Calculated properties

Q: What does r²SCAN give for an N vacancy with added Cl near the interface of SiO2 on Si3N4 (1.1 Å into the a-SiO<sub>2</sub> from interface 1) (remark: one site in one model; shallow levels aren't counted)?
A: The thermodynamically stable charge state with E<sub>F</sub> at the valence band maximum of amorphous Si<sub>3</sub>N<sub>4</sub> is 2 e.